First-principles data

formula, space group, case, functional, result, observed
Na2Te (sodium telluride), Pnma, -, PBE0@PBE, calculated Eg^dir 2.984 eV, -
rhombohedral indium(III) oxide, -, "(0001)-oriented surface, 9.8-Å-thick slab", PBE+D3(BJ), CBM depth below vacuum 4.83 eV, In2O3 (Ia-3): electron affinity 4.5 eV